When a Sb atom occupying a Pb lattice site (Sb_Pb) in Tl₂Pb₂Se₃ (P-1) (1 in 8) is calculated with DFT (r2SCAN) (remark: doubtful: it includes the strain energy of another functional's geometry), the substitution energy is 1.43 eV.
When a Bi atom occupying a Se lattice site (Bi_Se) (site 1 of 4) in Ti₂Sn₃S₆Se₄ (P3m1) (1 in 12) is calculated with r2SCAN+SOC (remark: doubtful: it includes the strain energy of another functional's geometry), the substitution energy is 1.79 eV.
We ran DFT (r2SCAN) on an Al atom occupying a Zn lattice site (Al_Zn) (next to 4 Ir and 4 Zn) in TaIrZn₂ (F-43m) (1 in 16) and found that its substitution energy is -0.58 eV.
We ran N12 on a P atom occupying a Mg lattice site (P_Mg) in güggenite (MgCu₂O₃) (1 in 8) (remark: doubtful: it includes the strain energy of another functional's geometry) and found that its substitution energy is 1.44 eV.
When a Pd atom occupying a Ni lattice site (Pd_Ni) in L12 Ni₃Fe (1 in 24) is calculated with PET-OMat-S (machine-learned potential), the substitution energy is 0.21 eV.
We ran hybrid DFT (HSE06) on a Br atom occupying a Se lattice site (Br_Se) (site 1 of 3) in TaW₃S₂Se₆ (Pmm2) (1 in 12) (remark: doubtful: it includes the strain energy of another functional's geometry) and found that its substitution energy is 0.99 eV.
When a Ta atom occupying a vanadium lattice site (Ta_V) (site 3 of 3) in V₁₀Si₆C (P-31m) (1 in 20) is calculated with optB88-vdW (remark: doubtful: it includes the strain energy of another functional's geometry), the substitution energy is -0.18 eV.
When a Pt atom occupying an Y lattice site (Pt_Y) in YB₆ (Pm-3m) (1 in 4) is calculated with DFT (PBEsol), the substitution energy is 4.68 eV.
When an Ag atom occupying a Cu lattice site (Ag_Cu) in CuAsO₄ (I-4) (1 in 4) is calculated with r2SCAN+D3(BJ)-ATM, the substitution energy is 1.22 eV.
We ran r2SCAN+SOC on a Sc atom occupying an Y lattice site (Sc_Y) (next to 12 Cu, 1 Ga and 3 Y) in Y₃Cu₈Ga (Cm) (1 in 9) (remark: doubtful: it includes the strain energy of another functional's geometry) and found that its substitution energy is -0.04 eV.
When a C atom occupying a N lattice site (C_N) (site 2 of 2) in B₅N₄P (Imm2) (1 in 20) is calculated with BEEF-vdW (remark: doubtful: it includes the strain energy of another functional's geometry), the substitution energy is 1.44 eV.
We ran DFT (r2SCAN) on an Au atom occupying a Cu lattice site (Au_Cu) (next to 6 Ag and 6 Cu) in Ag₂Cu₇ (R-3) (1 in 28) and found that its substitution energy is -0.02 eV.
We ran DFT (LDA) on a Ni atom occupying a Pd lattice site (Ni_Pd) in PdGa₅ (I4/mcm) (1 in 4) (remark: doubtful: it includes the strain energy of another functional's geometry) and found that its substitution energy is 0.45 eV.
When a Hf atom occupying a vanadium lattice site (Hf_V) in karelianite (V₂O₃) (1 in 16) is calculated with r2SCAN+rVV10, the substitution energy is -2.30 eV.
When a Se atom occupying an O lattice site (Se_O) (site 3 of 4) in Y₅Ge₂O₁₂ (C2/m) (1 in 24) is calculated with hybrid DFT (HSE06), the substitution energy is 0.66 eV.
We ran DFT (PBEsol) on Ag substituting for Cd in CdSnAsSb (Cc) (1 in 8) and found that its substitution energy is 0.72 eV.
When an Ag atom occupying a Ta lattice site (Ag_Ta) (site 1 of 2) in SrTa₄O₁₁ (P6₃22) (1 in 8) is calculated with hybrid DFT (HSE06), the substitution energy is 14.91 eV.
When a Ge atom occupying a N lattice site (Ge_N) (5-fold site) in Rb₂N₃I (P4/mbm) (1 in 12) is calculated with DFT (r2SCAN), the substitution energy is 2.49 eV.
When a Sc atom occupying a La lattice site (Sc_La) in La₂ZnTiO₆ (P2₁/c) (1 in 8) is calculated with DFT (r2SCAN), the substitution energy is 1.22 eV.
We ran optB88-vdW on a Zr atom occupying a Ta lattice site (Zr_Ta) in TaNb₅As₂P₄ (P1) (1 in 4) (remark: doubtful: it includes the strain energy of another functional's geometry) and found that its substitution energy is -0.62 eV.
We ran rVV10 on an As atom occupying a Se lattice site (As_Se) (site 2 of 2) in W₃Se₂Te₄ (P3m1) (1 in 8) and found that its substitution energy is 1.21 eV.
When a Cu atom occupying an Ag lattice site (Cu_Ag) in Ba₄AgIn (P4/mmm) (1 in 4) is calculated with DFT (r2SCAN), the substitution energy is 0.70 eV.
We ran MACE-MPA-0+D3(BJ) (machine-learned potential) on a Rb atom occupying a Ba lattice site (Rb_Ba) in BaCu₃O₄ (Cmmm) (1 in 4) and found that its substitution energy is 2.89 eV.
We ran DFT (PBEsol) on Te substituting for Ta in NiTa2O6 (P42/mnm) (1 in 8) and found that its substitution energy is 7.14 eV.